Formula & Symmetry & Functional & 3d-projected electron count per Mn site in the occupied bands & Barycentre of the filled part of the Mn 3d band referenced to the Fermi energy [eV] & 3d-projected electron count per Fe site in the occupied bands & Barycentre of the filled part of the Fe 3d band referenced to the Fermi energy [eV] & 4s-projected electron count per As site in the occupied bands & Barycentre of the filled part of the As 4s band referenced to the Fermi energy [eV] \\
\hline
tetragonal MnFeAs & P4/nmm & DFT (r2SCAN) & 5.6 & -3.52 & 6.8 & -3.07 & 1.7 & -12.55 \\